First-principles data

DFT (r2SCAN) run on Ta₂NbMo₅ (I4/mmm) finished: lightness in the CIE L*a*b* color space = 79, color coordinate a* = 2, CIE 1976 b* coordinate = -1, C* (CIELAB color) = 2
DFT (r2SCAN) run on Ti2IrPt5 (Pbam) finished: lightness in the CIE L*a*b* color space = 83, color coordinate a* = 1, CIE 1976 b* coordinate = -4, C* (CIELAB color) = 5
DFT (r2SCAN) run on ScRh₃Sn₂ (P-3m1) finished: lightness in the CIE L*a*b* color space = 72, color coordinate a* = -2, CIE 1976 b* coordinate = 1, C* (CIELAB color) = 2
DFT (r2SCAN) run on TaFeB4 (P6/mmm) finished: lightness in the CIE L*a*b* color space = 77, color coordinate a* = 2, CIE 1976 b* coordinate = -4, C* (CIELAB color) = 4